r2SCAN+rVV10 predicts that the (010) surface of CuS2Br6 (P-1) has a surface energy γ of 0.16 J m⁻².
r2SCAN gives the (11-24) surface of MnFeAl (P63/mmc) (remark: perhaps lowered by a distortion) a surface energy γ of 1.91 J m⁻².
r2SCAN+rVV10 predicts that a (0001)-oriented Bi4Te5S surface (R-3m) has a surface energy γ of 0.15 J m⁻².
r2SCAN gives a (1 0 5)-oriented Sc5As4S surface (Immm) a surface energy γ of 0.70 J m⁻².
r2SCAN gives a (0 0 1)-oriented Ti2GaGe3 surface (Amm2) a surface energy γ of 1.22 J m⁻².
r2SCAN gives the (1 0 -1) facet of Na4PbO4 (sodium orthoplumbate) (P-1) a surface energy γ of 0.59 J m⁻².
r2SCAN predicts that the (0001) surface of skutterudite Sn3Ir2S3 (R-3) has a surface energy γ of 1.07 J m⁻².
r2SCAN gives the (2 1 1) facet of Co2B (dicobalt boride) (I4/mcm) a surface energy γ of 2.61 J m⁻².
r2SCAN predicts that the (013) surface of Nb13In3 (Amm2) has a surface energy γ of 1.90 J m⁻².
r2SCAN predicts that a (10-17)-oriented ScFeCo2 surface (R-3m) has a surface energy γ of 2.32 J m⁻².
r2SCAN gives the (103) surface of CaSn2O4 (Imma) a surface energy γ of 0.70 J m⁻².
r2SCAN+rVV10 gives a (2 1 1)-oriented La4InSb2 surface (I-42d) a surface energy γ of 1.02 J m⁻².
r2SCAN+rVV10 predicts that a (0 0 1)-oriented tetragonal zinc orthotitanate surface (remark: may be polar) has a surface energy γ of 1.84 J m⁻².
r2SCAN predicts that a (1 1 0)-oriented Ag2InBS4 surface (I-4) has a surface energy γ of 0.38 J m⁻².
r2SCAN predicts that a (3 1 0)-oriented SrAg8Al4 surface (I4/mmm) has a surface energy γ of 1.06 J m⁻².
r2SCAN predicts that a (0 0 1)-oriented CaCoSi2 surface (P21/m) (spin polarization neglected) has a surface energy γ of 1.19 J m⁻².
r2SCAN predicts that a (1 1 0)-oriented Sr5Ir6O18 surface (Im-3) (remark: perhaps lowered by a distortion) has a surface energy γ of 0.88 J m⁻².
r2SCAN predicts that the (10-3) surface of Sr6Nb2O11 (P1) has a surface energy γ of 1.00 J m⁻².
r2SCAN+rVV10 gives a (0 0 1)-oriented Hg8Bi surface (P-1) (remark: perhaps lowered by a distortion) a surface energy γ of 0.52 J m⁻².
r2SCAN+rVV10 gives the (001) surface of BaIn2Sb4 (Pnma) a surface energy γ of 0.45 J m⁻².
r2SCAN gives a (0 0 1)-oriented Ca2BiF surface (P21/c) a surface energy γ of 0.44 J m⁻².
r2SCAN+U gives a (10-14)-oriented Mg2MnWO6 surface (R3) a surface energy γ of 1.12 J m⁻².
r2SCAN+rVV10 gives a (1 0 0)-oriented CsAsOF4 surface (P21/c) a surface energy γ of 0.24 J m⁻².
r2SCAN gives a (10-10)-oriented Sr3Al3NbSi2O14 surface (P321) a surface energy γ of 1.23 J m⁻².